Computed values

PBE gives In8As5Sb3 [Pmm2] (Pmm2 order with 54% unlike pairs) a D_calc of 5.353 g/cm³, a mean NN distance of 2.724 Å, an a of 4.497 Å, a b of 9.010 Å and a c-axis length of 12.70 Å.